Calculated properties

When the (11-20) surface of Ge5SSe2Te2 [R3m] (4.0 Å film) is calculated with DFT (PBEsol), the surface energy σ is 0.26 J/m^2.